First-principles data

| Crystal | Case | Method | Remark | Potential energy (relative to the slab at rest and the projectile far away) [eV] |
|---|---|---|---|---|
| Si(100)-(2×1) surface with all dimers doubly occupied by H (one per dimer atom) | one impact of a neutral 15 eV Ar atom, θ$_i$ = 0°, aim point 0.1 Å off the centre of the largest gap between the top atoms, impact parameters 1.91 Å to Si (1.2 Å below the top) and 0.15 Å to Si (2.5 Å below the top), T = 0 K, at the instant of maximum force on the projectile | r2SCAN | not checked against measurements; one trajectory, not a mean | 9.36 |
| Cu(111) with 9.1 nm⁻² of Cl added to the clean surface | one impact of a neutral 35 eV Ar atom, incident at 0° to the surface normal, trajectory 0.84 Å from Cl (height 1.6 Å above the top) and 0.17 Å from Cu (depth 0.4 Å below the top), 0 K slab, snapshot at peak projectile force | RPBE on r²SCAN geometries | not checked against measurements; one trajectory, not a mean | 13.39 |
| reconstructed a-Al$_2$O$_3$ surface with F | one impact of a neutral 15 eV Ar atom, vertical incidence, aimed 0.1 Å from the highest Al, line passing 0.84 Å from an F at z = +1.3 Å and 0.10 Å from an Al at z = 0 (z up from the top), slab 0 K, at the projectile's peak force | PBEsol on r²SCAN geometries | not checked against measurements; one trajectory, not a mean; a learned potential made the glass | 3.94 |
| slab of Si$_{0.5}$Ge$_{0.5}$(100)-(2×1) with one H at each end of every surface dimer | one impact of a neutral 25 eV Ar atom, along the normal, straight-in line passing 0.67 Å from H (z = +1.4 Å) and 1.18 Å from Ge (z = 0), z from the top, slab at 0 K, when the projectile feels its largest force | r²SCAN+rVV10 on r²SCAN geometries | not checked against measurements; one trajectory, not a mean | 9.38 |
| clean TiN(100) surface | one impact of a neutral 5 eV F atom, incident along the normal, aimed at a point 0.1 Å from the highest Ti atom, on a line that passes 0.10 Å from Ti 0.2 Å below the top and 0.10 Å from N 2.2 Å below the top, slab at 0 K, at the moment of the greatest force on the projectile | r2SCAN | not checked against measurements; one trajectory, not a mean | 3.87 |
| fluorinated monoclinic HfO$_2$($\bar{1}$11) surface with 18.3 F atoms per nm² | one impact of a neutral 5 eV Cl atom, vertical incidence, aimed 0.1 Å from the highest Hf, line passing 0.54 Å from an F at z = +1.8 Å and 0.10 Å from an Hf at z = 0 (z up from the top), slab 0 K, at the projectile's peak force | PBEsol on r²SCAN geometries | not checked against measurements; one trajectory, not a mean | 1.80 |